DFT results

DFT (r2SCAN) run on CeOsPN [P4/nmm] finished: net spin moment = 0.00 μB per atom
phonons alone in PBEsol, at 300 K run on Th3RhAl3Si2 [P-62m] finished: electron mean free path λ (300 K) = 4.6 nm
DFT (r2SCAN) run on NaSiAs [P63mc] finished: calculated density = 3.10 g/cm^3, cohesive energy per atom = 3.15 eV/atom
DFT (r2SCAN) run on rhombohedral MoB2 finished: width of the energy window where the principal components of Re ε differ in sign = 0.00 eV, CIELAB chroma C*_ab = 4, CIELAB lightness = 74, redness (a*) = 0.00, CIE b* = 4, lowest principal plasma energy = 5.58 eV